Compound & Symmetry & Case & Functional & Remark & Result \\
\hline
amorphous indium-gallium oxide (1:5 In:Ga) & - & O atom (bonded to 3 Ga; 2.65 Å from the defect) at an O vacancy (charge +2; the missing O was bonded to 3 Ga; nearest metals Ga at 2.1 Å, Ga at 2.6 Å, Ga at 2.7 Å, Ga at 3.1 Å and Ga at 3.4 Å) & r2SCAN & such values missed their lab check; a learned potential made the glass; includes a lasting rearrangement of the glass & nuclear quadrupole coupling constant C_Q of ¹⁷O 4.73 MHz; asymmetry parameter η of the electric field gradient tensor 0.80 \\
the reaction Ir(CO)3* → Ir(CO)2* + CO* on Ir(211) & - & - & optB88-vdW//rev-vdW-DF2 & this method puts whole depositions too far uphill & reaction energy with each species adsorbed separately -0.70 eV \\
(0001)-oriented β-Si3N4 with surface concentrations of 6.0 × 10¹⁴ NH2/cm² and 6.0 × 10¹⁴ NH/cm² & - & surface N atom (bonded to 2 H and Si, and to O of the adsorbate; level with the adsorbate-free surface's top heavy atom) beside adsorbed atomic O, coverage 0.67 per nm² & r2SCAN+rVV10 & at best metastable, as a reacted form is lower & interatomic distance between bonded N and H atoms 1.03 Å; interatomic distance between bonded N and Si atoms 1.85 Å; d(N–O_ads) 1.40 Å \\
bare (0001)-oriented cobalt surface & - & ordered monolayer of the phosphonic acid C8H19O3P (R-PO(OH)2 → RPO3* + H2, R = octyl), 3.81 molecules per nm², 1 per cell & optB88-vdW on rev-vdW-DF2 geometries & not checked against measurements & monolayer formation energy per molecule from the uncoated substrate and the vapor (negative values favorable) -1.88 eV \\
supported Ir_4 cluster on bare ZrN(100) & - & unreacted with the surface & r2SCAN+rVV10 & this method missed its lab check & energy of the heaped or upright form less the flat-lying form -1.10 eV \\
bare Cu(111) against SiOCH (modelled by methylated amorphous SiO2 with 2.8 Si-CH3 and 1.4 OH per nm²) & - & initial uptake of bis(ethylcyclopentadienyl)ruthenium after the inhibitor hexanethiol (100 Pa; a full layer wherever it stays), precursor at 10 Pa & transition-state theory on optB88-vdW//r2SCAN+rVV10 (no better than guessing on published processes) & r2SCAN+rVV10 missed its lab check on sticking probabilities; first steps on ideal surfaces, not a film's selectivity; one patch of a glass that a learned potential made; the limits are for a further step that takes 1 s or no time; the slab may have a lower form; this approach missed its lab check on selectivity; uptake on Cu(111) is rough; uptake on SiOCH may be too high & lower bound on the uptake rate on Cu(111) relative to that on SiOCH at 150 °C, as log10 -50.2; upper limit of log10 of the uptake rate on Cu(111) over that on SiOCH at 150 °C -46.6 \\
Si2H6 adsorbed on Mo(110) with an Cl precoverage of 5.3 nm⁻² & - & 1.12 nm² cell & RPBE//rev-vdW-DF2 & the same calculation in rev-vdW-DF2 missed its lab check on clean surfaces; an adsorbate has partly split; it may split as it lands & adsorbate binding energy (negative = attractive) -1.25 eV \\
hydroxylated α-Al2O3(0001), with 15.3 bridging OH per nm² & - & band of the bend of OH bonded to two Al (the highest in wavenumber of 4 such; 6 modes per cell) at the reacting site before the step O-H* + O-MoF5* → (O)2MoF4* + HF (earlier: MoF6 binds at O-H and loses F as HF), 1.4 nm² cell & r2SCAN+rVV10 & such values missed their lab check in r2SCAN+rVV10 & minimum harmonic wavenumber among the band's modes 910 cm^-1; harmonic wavenumber of the highest mode in the band 994 cm^-1 \\
an extra Mo atom in silicon-rich hydrogenated amorphous silicon nitride (SiN:H) with 13% H & - & mean over cells' lowest sites & HSE06 on r2SCAN geometries & not checked against measurements; the glass is a bond-switching model & (2+/+) double donor level above the valence band 0.54 eV; (+/0) donor level above the valence band 1.24 eV \\
gaseous VF3 & - & name: vanadium trifluoride & ωB97M-V//ωB97X-D3(BJ) & - & ground state multiplicity M 3 \\
boron–selenium neutral-atom pair in isolation & - & lowest electronic state found, relative to the separate atoms & scalar-relativistic MP2 & not checked against measurements & E_int at R = 0.1 Å 11781.8 eV; E_int at R = 0.125 Å 8149.9 eV; E_int at R = 0.15 Å 5880.5 eV; E_int at R = 0.2 Å 3349.1 eV; E_int at R = 0.25 Å 2104.9 eV; E_int at R = 0.3 Å 1430.4 eV \\
CH3CCHC(CH3)O adsorbed on the Si-terminated CoSi2(111) surface & - & - & optB88-vdW//rev-vdW-DF2 & the same calculation in rev-vdW-DF2 missed its lab check & formation energy (gas-phase references: CH4, H2O, H2) 4.24 eV \\
decomposition of adsorbed BH2N(C(CH3)(NCH3))(CH3) to adsorbed N,N'-dimethylacetamidinate and adsorbed BH2 over Rh(111) & - & Me-amd: N,N'-dimethylacetamidinate & harmonic transition-state theory on optB88-vdW//rev-vdW-DF2 & the same calculation in rev-vdW-DF2 missed its lab check on barriers & log10 k_f(200 °C) in s⁻¹ 5.8; log10 k_f(300 °C) in s⁻¹ 7.2; log10 k_f(400 °C) in s⁻¹ 8.1; log10(k_rev/s⁻¹) at 300 °C, per site at unit coverages 8.5; log10 of the reactive sticking coefficient at 300 °C 0.0 \\
amorphous indium-zinc oxide (1:3 In:Zn) & - & nearest metal to an H on metal at an O vacancy holding one H (charge +1) & HSE06 ΔSCF on r2SCAN geometries & not checked against measurements; a learned potential made the glass; some sites aren't minima in HSE06; some sites include a lasting rearrangement of the glass & Zn 2p XPS BE shift variability between sites where the probed atom is Zn (1 SD, n = 12) 0.26 eV \\
aqueous conversion of [Co(NH3)(OH)(H2O)4]⁺ (octahedral, quartet) to [Co(NH3)(OH)(H2O)3]⁺ (trigonal bipyramidal, quartet) & - & balanced by liquid water & LC-ωPBE-D3(BJ)/SMD//B3LYP-D4 with no outer waters & not checked against measurements; a structure keeps a stray imaginary mode & ΔG° at 25 °C -4.2 kJ mol⁻¹ \\
loss of one Cl atom from adsorbed RuCl3 to the Ru(0001) surface, leaving RuCl2* and Cl* & - & - & harmonic transition-state theory on r2SCAN+rVV10//rev-vdW-DF2 & the same calculation in rev-vdW-DF2 missed its lab check on barriers; no saddle, as the path falls straight to the products & log10 k_f(200 °C) in s⁻¹ 13.0; log10 k_f(300 °C) in s⁻¹ 13.1; log10 k_f(400 °C) in s⁻¹ 13.1; log10(k_rev/s⁻¹) at 300 °C, per site at unit coverages 5.0 \\
potassium–gold neutral-atom pair in isolation & - & lowest electronic state found, spin-unrestricted & scalar-relativistic r2SCAN & - & N↑ − N↓ at 1.3 Å separation 0.00; N↑ − N↓ at 1.4 Å separation 0.00; N↑ − N↓ at 1.5 Å separation 0.00; N↑ − N↓ at 1.6 Å separation 0.00; N↑ − N↓ at 1.8 Å separation 0.00; N↑ − N↓ at 2 Å separation 0.00 \\
RuAl & No. 221 & unsupported nanowire of diameter 0.57 nm with its axis along [111], made, 10 atoms per repeat, as Al5Ru5 & PBEsol on rescaled r2SCAN geometries & not checked against measurements & energy ΔE above the bulk crystalline phase (T = 0 K) 1.668 eV/atom; effective surface energy γ_eff at 0 K (excess energy per nominal area) 2.89 J/m^2 \\
InGaZnO4 (amorphous, low density, 5.53 g/cm³) & - & Ga atom (bonded to 4 O; 3.78 Å from the defect) at an O vacancy holding two H (charge +2; as one H on metal and a hydroxyl; the missing O was bonded to 2 In and 1 Zn; nearest metals In at 2.1 Å, In at 2.1 Å, Zn at 2.6 Å, Zn at 3.6 Å and Zn at 3.6 Å) & LAK on r2SCAN geometries & such values missed their lab check; a learned potential made the glass & quadrupole interaction constant C_Q of the ⁷¹Ga nucleus 19.9 MHz \\
Nb-doped monoclinic Hf0.5Zr0.5O2 (P21/c) with 12.5% of cation sites doped and charge-compensating cation vacancies on 3.12% of cation sites & - & stress-free, one quasi-random Zr14Hf13Nb4O64 cell & r2SCAN+rVV10 & - & theoretical density 7.559 g/cm³; effective polar phonon frequency 344 cm^-1 \\
C40-TaSi2(0001)/F (6.7 nm⁻²)/C40-TaSi2(0001) structure & - & listed from the bottom up, close-packed rows parallel & r2SCAN & this method missed its lab check; an idealized interface; the parted faces rebuild & W_sep,min 1.32 J/m^2 \\
single As-for-Si substitution 0.6 Å under the mixed Co–Si termination of CoSi(100) & - & - & rev-vdW-DF2 & this method missed its lab check on pure metals; the clean slab may be magnetic & substitutional incorporation energy (As source: gaseous AsH3 minus 3/2 H2, Si sink: crystalline Si) -0.27 eV \\
Si3N4/GaN (polar faces) & - & Ga atom (bonded to 3 N at 1.92 to 1.98 Å; 1.8 Å from the defect's centre; 0.8 Å into the GaN from the interface at the Ga face (0001) of GaN) at an N vacancy (charge 0; spin moment 1 μB; 1.4 Å into the GaN from the interface at the Ga face (0001) of GaN) in a stack & PBEsol ΔSCF on HSE06 geometries & atoms' shifts narrowly missed their lab check; one small model of the interface; the mean of any spin-split line; includes a move of the unpaired electrons, which photoemission may not show & ΔBE(Ga 2p) vs. the interior average of defect-free GaN -0.07 eV \\
Hf(HN(CH3)2)(N(CH3)2)3(NH) adsorbed on Hf/N-terminated HfN(100) & - & - & rev-vdW-DF2 & the program warned about an electronic state & adsorbate net charge from Bader charge analysis -1.13 e; adsorption-induced work function shift Δφ for a surface area of 1.54 nm² per adsorbate -0.79 eV; highest-frequency harmonic mode of the adsorbate 3390 cm^-1 \\
dissociation of adsorbed SiHCl2 into SiHCl* and Cl* on Si-terminated NbSi2(10-12) & - & - & RPBE//rev-vdW-DF2 & - & activation energy from the adsorbed reactant 0.23 eV \\
amorphous oxide with a metal composition of In:Ga:Zn = 4:1:1 & - & O atom (neighbours Zn at 1.93 Å (which has 4 O), Zn at 1.94 Å (4 O), In at 2.01 Å (5 O), Zn at 2.16 Å (5 O)), defect-free, quenched sample 1, 1 eV broadening, energy scale calibrated to ZnO's measured peak & r2SCAN with half a core hole & such values missed their lab check; a learned potential made the glass & leading-edge position of the O K-edge XAS at σ_abs = 0.25 Mb 531.60 eV; centroid energy of the O K-edge absorption spectrum between 528 and 548 eV 539.20 eV; oxygen K-edge absorption peak energy (1st of 4 peaks) 534.2 eV; E_peak (O K-edge XAS, 2nd of 4 peaks) 537.5 eV; oxygen K-edge NEXAFS peak position (3rd peak out of 4) 539.5 eV; O K-edge NEXAFS peak position (4th of 4) 547.0 eV \\
P21/c ZrO2 with 18.8% of the cations replaced by Al, charge-balanced by O vacancies at 4.69% site concentration & - & stress-free, one quasi-random Zr26Al6O61 cell & LDA & not checked against measurements & calculated band gap (counting any defect levels) 3.58 eV \\
amorphous oxide with a metal composition of In:Ga:Zn = 2:1:3 & - & In atom (neighbours O at 2.10, 2.11, 2.12, 2.16 and 2.22 Å; nearest metal Ga at 3.08 Å; 2.45 Å from the defect) at an O vacancy (charge +1; the missing O was bonded to 2 In, 1 Ga and 1 Zn; nearest metals Ga at 1.8 Å, In at 2.3 Å, In at 2.4 Å, Zn at 2.5 Å and Ga at 3.2 Å) & r2SCAN & a learned potential made the glass; it may ionize in a larger cell; this form is never the stable one in HSE06 & s-channel spin population in the atom's projector augmented-wave sphere 0.009 electrons; spin-up minus spin-down p occupancy of the atom's PAW sphere 0.006 electrons; d-projected spin population within the atomic PAW sphere 0.003 electrons \\
amorphous SiO2 with 4.1×10¹⁴ OH/cm² & - & (cyclopentadienyl)tris(dimethylamido)hafnium adsorbed on a full inhibitor layer of butanoic acid (bound by nPrCOOH + OH* → C4H7O2* + H2O; 3.4 per nm²), 1.45 nm² cell & HSE06-D3(BJ)//r2SCAN+rVV10 & not checked against measurements; one patch of a glass that a learned potential made; the slab has a lower form & non-dissociative adsorption energy (negative if bound) -0.90 eV \\
bare silicon (001) wafer surface, 2×1 reconstructed & - & reaction SiH4(g) → SiH3* + H* (dissociative adsorption) at the two atoms of one dimer (bare Ge and bare Ge), 2.36 nm² cell & HSE06-D3(BJ)//r2SCAN+rVV10 & r2SCAN+rVV10 missed its lab check on barriers & surface reaction barrier from the adsorbed reactant, E_act 0.67 eV; transition-state energy relative to the separated reactants 0.14 eV; activation energy for the back reaction 1.85 eV; energetic span of the reaction path (largest rise from any state to a later one) 0.67 eV \\
amorphous HfO2 with 6.7×10¹⁴ OH/cm² & - & H2O adsorbed on a full inhibitor layer of hexafluoroacetylacetone (enol) (bound by Hhfac + OH* → C5HO2F6* + H2O; 2.5 per nm²), 1.19 nm² cell & rev-vdW-DF2//r2SCAN+rVV10 & r2SCAN+rVV10 missed its lab check on layers' densities and losses; one patch of a glass that a learned potential made & non-dissociative adsorption energy (negative if bound) -0.70 eV \\
gaseous tetramethoxozirconium (Zr(OMe)4) & - & O atom (bonded to C and Zr; one of 4 alike), isolated molecule & RPBE ΔSCF on r2SCAN+rVV10 geometries & its lab check passed, but lacked some of these elements & O 1s core-electron binding energy (CEBE) relative to vacuum after calibration to a single measured line 536.66 eV; O 1s BE shift from O with 2 bonded H neighbors in H2O vapor -3.24 eV \\